Computed values

| compound | symmetry | system | method | remark | result | experimental value |
|---|---|---|---|---|---|---|
| InScY4Sb6 | Cm | - | GGA-PBEsol | without LO-TO splitting | top zone-centre optical mode 210 cm⁻¹ | - |
| rock-salt magnesium selenide | - | -1.5% uniaxial strain along [111] | LDA | - | theoretical bandgap 1.60 eV | unstrained MgSe (zincblende, F-43m): band gap = 4.0 eV |
| BaAg3Ge | I4mm | - | PET-OMAD-S (machine-learned potential) | without LO-TO splitting | top zone-centre optical mode 189 cm⁻¹ | - |
| LaNiN | P42/mmc | - | MACE-MPA-0 (machine-learned potential) | - | lowest q = 0 optical phonon frequency ν_opt (minus sign if imaginary) 70.87 cm⁻¹ | - |